Calculated properties

hcp Ir (P6_3/mmc, no. 194) by vdW-DF-cx -> lowest zone-centre optic mode frequency (negative when imaginary) 123.4 1/cm
In4NPAs2 (P-42m, no. 111) by PBEsol -> elastic stiffness constant C33 96.76 GPa, elastic stiffness constant C44 34.27 GPa, Hill-averaged Poisson ratio 0.328, theoretical Vickers hardness (H_v, empirical model) 4.161 GPa, longitudinal wave velocity of the polycrystalline aggregate 4.339 km/s, transverse acoustic velocity v_T in polycrystalline form 2.198 km/s